Task: estimate the HISS result for Sc substituting for Hf in monoclinic hafnium oxide (space group P21/c, monoclinic) (spin-polarized, total moment 2 μB at charge state +1 and 1 μB at charge state 0) (remark: the same atoms are lower as another defect; the host also self-traps holes; such values missed their lab check).
Answer: E_abs for hole photoemission to the valence band from q = +1 (vertical) 2.25 eV